Formula, Symmetry, System, Functional, Result, measured
AsCuKZn, "R3m, no. 160", -, r2SCAN+rVV10, shear modulus 17 GPa; Young's modulus 44 GPa, -
MgGeSe3, Pm, -, r2SCAN+rVV10, formation energy -0.7 eV per atom, -
B₂CaO₈Si₂, "P-3, no. 147", temperature: 300, HSE06, lattice thermal conductivity in its best direction at 300 K by the Boltzmann equation in HSE06 15.75 W/(m K); mean lattice thermal conductivity with one isotope of each element at 300 K by the Boltzmann equation in HSE06 13.36 W/(m K); share of the heat-carrying phonons' scattering that is by four-phonon collisions at 300 K by the Boltzmann equation in HSE06 6.1 %; free path beyond which half of the heat is carried at 300 K by the Boltzmann equation in HSE06 29.4 nm; lattice thermal conductivity along a at 300 K by the Boltzmann equation in HSE06 15.75 W/(m K); lattice thermal conductivity along b at 300 K by the Boltzmann equation in HSE06 15.75 W/(m K), -
CsGaHf2O6, Immm, -, r2SCANh, magnetic moment 0.0 μB per atom, -
As₂Cs₆Ni, "Cmcm, no. 63", -, r2SCAN, density 2.57 g/cm³; energy above competing phases 78 meV/atom; cohesive energy 1.90 eV/atom; states at Fermi level 0.61 per eV per atom, -
As₄Ga₂HgSi, "I-42m, no. 121", "temperature: 300, grain: 50", "Boltzmann equation in PET-MAD, on a structure that the potential relaxed and DFT didn't", "mean lattice thermal conductivity at 300 K by the Boltzmann equation in a learned potential 8.53 W/(m K); lattice thermal conductivity in its best direction at 300 K by the Boltzmann equation in a learned potential 8.97 W/(m K); lattice thermal conductivity in its worst direction at 300 K by the Boltzmann equation in a learned potential 7.65 W/(m K); ratio of the best direction's lattice thermal conductivity to the worst's at 300 K by the Boltzmann equation in a learned potential 1.17; mean lattice thermal conductivity with one isotope of each element at 300 K by the Boltzmann equation in a learned potential 8.62 W/(m K); mean width of the phonons, as a share of their frequency, at 300 K by the Boltzmann equation in a learned potential 0.90 %", -
Cu21OTe16, Pm, -, r2SCAN, volume 21 Å³ per atom, -
Ga₅P₃Se₃, "Pmc2₁, no. 26", -, r2SCAN+rVV10, volume 22 Å³ per atom, -
anti-CdI2-type OTi₂, -, -, "r2SCAN, from the Fermi surface", mean plasma frequency in r2SCAN 3.82 eV, -
BrH₄P, "P4/nmm, no. 129", -, HSE06, calculated band gap 5.3 eV, -
GeIr₂Te, "Pmc2₁, no. 26", -, r2SCAN+rVV10, volume 18 Å³ per atom, -
AsTe₂, "P-3m1, no. 164", -, optB86b-vdW, density 6.53 g/cm³; energy above competing phases 53 meV/atom; states at Fermi level 0.60 per eV per atom, -
AuRbZn (0001), "P-3m1, no. 164", -, r2SCAN, surface energy 0.3 J/m², -
ferroelectric NNaO₂, -, -, HSE06, calculated band gap 4.4 eV, "optical gap 3.14 eV (single crystal, 298 K, approximate, optical absorption edge)"
cubic O₃Y₂, "Ia-3, no. 206", -, r2SCAN, density 5.02 g/cm³; energy above competing phases -550 meV/atom; cohesive energy 7.22 eV/atom, "density 5.01 g/cm³ (theoretical density), cohesive energy 7.257 eV per atom (heats of formation)"
NaO₃Ta, "R3c, no. 161", -, "r2SCAN, of the electrons alone, at long wavelengths", birefringence 0.006; refractive index 2.146, -